Computed values

r2SCAN gives the Σ3 (33-1)/(1 1 13)[1-10] asymmetric tilt grain boundary in fcc Cu a nearest-neighbour Cu–Cu spacing (minimum) of 2.39 Å. rev-vdW-DF2 gives cuprite (Cu2O) a shortest Cu-Cu interatomic distance of 3.023 Å and a minimum Cu-O distance of 1.851 Å.